Computed values

| Compound | Space group | Case | Theory | Calculated band gap [eV] |
|---|---|---|---|---|
| TaAu | P4/nmm | under uniaxial strain of -1.2% in the [100] direction | SCAN | 0.00 |